Computed values

| crystal | case | functional | remark | work function of the uncoated surface [eV] |
|---|---|---|---|---|
| bare Cu(100) | ordered monolayer of the thiol C12H10S (R-SH → RS* + ½ H2, R = biphenyl-4-yl), 3.94 molecules per nm², 2 per cell | r2SCAN+rVV10 on rev-vdW-DF2 geometries | not checked against measurements | 4.67 |
| bare Mo(110) | ordered monolayer of the carboxylic acid C9H18O2 (R-COOH → RCOO* + ½ H2, R = octyl), 4.77 molecules per nm², 1 per cell | BEEF-vdW on rev-vdW-DF2 geometries | not checked against measurements | 4.79 |